[HSE06-D3(BJ)//r2SCAN+rVV10] OH-terminated α-cristobalite SiO₂(101) with 4.9 OH nm⁻² as single silanols, reaction O-H* + InEt3 → O-InEt2* + C2H6 (first ligand exchange), 1.63 nm² cell (remark: r2SCAN+rVV10 missed its lab check on barriers): activation energy E_a measured from the adsorbed state = 0.61 eV, E(TS) − E(separated reactants) = -0.44 eV, reverse energy barrier from the product state before desorption = 1.87 eV, overall barrier height including desorption, max(E_j − E_i) over all states i and later states j = 0.61 eV